Simulation summary

Compound; Space group; System; Method; Remark; Result
Zn₅S₂Te₃; I4̄m2; Hg_{Zn} (next to 4 S), on 1 of 15 sublattice sites; r2SCAN; -; substitutional energy 1.28 eV
Sc₅SeS₅; P1̄; (010) facet, 5.5 Å thick layer; r2SCAN+SOC; doubtful: it includes the strain energy of another functional's geometry; surface energy per unit area 1.64 J/m²
TaNb₂C₂; R3̄m; -; r2SCAN+SOC; -; N(E) within ~0.2 eV of E_F 0.337 states/eV per atom
WIrRh; P2₁/m; (010) facet, 4.3 Å thick layer; r2SCAN; -; N(E) within ~0.2 eV of E_F 0.961 states/eV per atom
CaCu₃Sn₄O₁₂; Im3̄; V_{Sn} (q = 0), 40-atom cell, chemical potentials of the pure elements; LDA; doubtful: it includes the strain energy of another functional's geometry; formation energy 5.16 eV
Cu₃AgCd₂Ge₂S₄Se₄; C2; -; PET-OMat-S (machine-learned potential); -; enthalpy of formation -0.36 eV per atom
Ca₂MgS₃; P3̄m1; (101̄0) facet, 10.1 Å thick layer; PBEsol; -; ionisation energy 5.12 eV
Pt₄S₃Se₅; Pm; 2D sheet, 2 layers thick; r2SCAN-L; doubtful; ionisation energy 5.23 eV
Rb2AgRhCl6; P-3m1; (10-10) surface, 12.0 Å film; HISS; -; electron affinity 2.95 eV
Mg₃Ag₂Al₇; R3̄m; Sn_{Al} (7-fold site), on 1 of 28 sublattice sites; optB88-vdW; doubtful; N(E) within ~0.4 eV of E_F 0.341 states/eV per atom
TlTaSe₃; Pnma; (010) facet, 7.2 Å thick layer; PET-MAD-S 1.6 (machine-learned potential); -; surface energy per unit area 0.22 J/m²
V₂GaC; P6₃/mmc; (112̄0) facet, 7.3 Å thick layer; PBEsol; -; N(E) within ~0.2 eV of E_F 0.719 states/eV per atom